Computed values

formula & case & method & remark & result \\
\hline
H-covered Si(001)-2×1, strained by −3.0% in its plane & reaction Si2H6(g) + H* → SiH3* + SiH4(g) (exchange with a surface group; the molecule's Si atom gives one of its own H atoms to the leaving group, and takes the surface's) at a surface Si atom, 2.22 nm² cell & RPBE//r²SCAN+rVV10 & not checked against measurements & precursor-state adsorption energy before reaction (negative = bound) 0.43 eV; reaction energy ΔE, separated reactants → separated products -0.06 eV; reaction energy excluding product desorption (separated reactants to adsorbed products) 0.03 eV; E$_{des}$ of the gaseous product -0.09 eV \\
amorphous Al$_2$O$_3$ (7.2 F nm⁻²) & ligand transfer F* + Sn(acac)2 → acac* + SnF(acac), which hands acac to a top Al atom (originally bonded to 2 O and 2 F), 1.11 nm² supercell & rev-vdW-DF2//r²SCAN+rVV10 & not checked against measurements; one patch of a glass that a learned potential made; the surface is metastable, as it has a lower form & adsorption energy of the unreacted molecule (negative = exothermic) -1.95 eV; overall reaction energy, separated reactants to separated products -0.71 eV; E(adsorbed products) − E(separated reactants) -1.97 eV; desorption energy (E$_{des}$) of the gas-phase product 1.26 eV; ΔE$_r$ between separated reactants and separated products, surface in its lowest-lying structure found -0.86 eV \\
amorphous SiO2 with 4.1 OH per nm² & etch step (*O)SiF3 + HBr(g) → *OH + SiBrF3(g) (HBr breaking the last Si-O back bond; once the site has reacted with 2 HF), at the Si that starts bonded to F at 1.56, F at 1.57, F at 1.57 and O at 1.60 Å, whose 1.60 Å bond breaks, 1.45 nm² cell & rev-vdW-DF2//r²SCAN+rVV10 & not checked against measurements; one patch of a glass that a learned potential made; one site of one small amorphous model; the surface is metastable, as it has a lower form & adsorption energy of the pre-reaction complex (negative if exothermic) -0.36 eV; overall reaction energy (isolated reactants to isolated products) 0.50 eV; E(separated products) − E(separated reactants) at the best site found 0.32 eV; final-state energy relative to the separated reactants (products still adsorbed) 0.14 eV \\
H-covered Si(001)-2×1 & reaction SiCl2(g) + H* → SiHCl2* (insertion in a surface bond) at a surface Ge atom next to Ge, 2.36 nm² cell & ωB97M-V//r²SCAN+rVV10 & not checked against measurements & precursor-state adsorption energy before reaction (negative = bound) -0.50 eV; reaction energy ΔE, separated reactants → product -1.99 eV \\
β-Si3N4(0001) with 6.0 NH2 and 6.0 NH per nm² & etch step (*N)2SnF2 + HCl(g) → (*N)SnClF2 + *NH (HCl breaking the Sn-N back bond; once the site has reacted with 1 HF; Sn in place of the reacting Si atom; the site also has a dative bond to *NH2), 1.50 nm² cell & HSE06-D3(BJ)//r²SCAN+rVV10 with a ωB97M-V cluster correction & not checked against measurements; a lower adsorbed state, with the proton already passed, may exist; a proton is already shared or passed in the adsorbed state & adsorption energy of the pre-reaction complex (negative if exothermic) -0.91 eV \\
Ge(100)-2×1 with both atoms of every dimer capped by a single H & reaction Ge-H* + SiCl4 → Ge-SiCl3* + HCl (ligand exchange on a hydrogen-ended surface), 1.28 nm² supercell & RPBE//r²SCAN+rVV10 & not checked against measurements & precursor-state adsorption energy before reaction (negative = bound) 0.38 eV; reaction energy ΔE, separated reactants → separated products 0.67 eV; reaction energy excluding product desorption (separated reactants to adsorbed products) 0.94 eV; E$_{des}$ of the gaseous product -0.27 eV \\